r2SCAN+rVV10 run on clean TiN(100) surface, reaction MoCl5 → MoCl4* + Cl* at a full inhibitor layer of phenol (bound by phenol → C6H5O* + ½ H2; 5.6 per nm²), less one molecule per cell,, 1.78 nm² cell (remark: not checked against measurements) finished: reaction energy (from the separated reactants to the adsorbed products) = -3.22 eV
r2SCAN+rVV10 run on ruthenium (0001) surface with an ordered (2×2) oxygen adlayer in hcp hollows at 1/4 monolayer coverage, reaction Ru(EtCp)2 → C14H17Ru* + H* (by C-H scission, with the H going to the surface's O; Ru(EtCp)2 = bis(ethylcyclopentadienyl)ruthenium) at a full inhibitor layer of aniline (bound by aniline → C6H6N* + ½ H2; 4.0 per nm²), 1.76 nm² cell (remark: not checked against measurements; the inhibitors move aside, over an unknown barrier) finished: transition-state energy (relative to the separated reactants) = 1.81 eV, activation barrier (from the adsorbed state) = 2.52 eV, shift of the transition-state energy by the inhibitor (inhibited less uninhibited surface, each at its best site) = 2.62 eV, reaction energy (from the separated reactants to the adsorbed products) = 1.25 eV
r2SCAN+rVV10 run on amorphous Si3N4 with 4.3 NH2 and 4.3 NH per nm², carrying the product of CoCp(CO)2 → Co(C5H5)(CO)* + CO, H2 adsorbed, 1.16 nm² cell (remark: one patch of a glass that a learned potential made; the precursor's own reaction is doubtful; the slab has a lower form) finished: shortest distance from the molecule's H to the surface's Co = 3.05 Å, net Bader charge of the adsorbed molecule = -0.02 e
HSE06-D3(BJ)//r2SCAN+rVV10 run on amorphous SiO2 film surface with an areal OH density of 4.1/nm², reaction [C4H12NSi]* + RuCpEt(CO)2 → [C4H12NSi]Ru(C5H5)Et(CO)* + CO (RuCpEt(CO)2 = dicarbonyl(cyclopentadienyl)(ethyl)ruthenium) at a full inhibitor layer of bis(dimethylamino)dimethylsilane (bound by SiMe2(NMe2)2 + H* → SiC4H12N* + C2H7N; 2.1 per nm²), 1.45 nm² cell (remark: not checked against measurements; one patch of a glass that a learned potential made; the slab has a lower form) finished: reaction energy (from the separated reactants to the adsorbed products) = 0.90 eV, reaction energy (from the separated reactants to the separated products) = 1.09 eV